Computed values

Within HSE06, rhombohedral Rb2BiMg3F12 [R-3m] is found to have a theoretical band gap of 1.43 eV.
Within r2SCAN, Pd2NiGa [Fmmm] is found to have a product of resistivity and electron mean free path along the least favourable axis of 18.5 ×10⁻¹⁶ Ω m².